Calculated properties

compound	case	method	remark	common logarithm of the rate coefficient in s⁻¹ for crossing the barrier from the adsorbed state at 25 °C	common logarithm of the rate coefficient in s⁻¹ for crossing the barrier from the adsorbed state at 250 °C	common logarithm of the rate coefficient in s⁻¹ for crossing the barrier from the adsorbed state at 600 °C
Si(111) with a single hydrogen atom chemisorbed on each first-layer silicon atom	etch step (*Si)Si(OH)3 + H2O(g) + NH3(g) → *SiH + NH3(g) + Si(OH)4(g) (H2O breaking the last Si-Si back bond, with NH3 as the proton's relay; once the site has reacted with 2 H2O), simulation cell of 1.15 nm²	transition-state theory on HSE06-D3(BJ)//r2SCAN+rVV10 with a ωB97M-V cluster correction	r2SCAN+rVV10 missed its lab check on barriers; a higher saddle may lie on the way	-4.4	2.0	5.4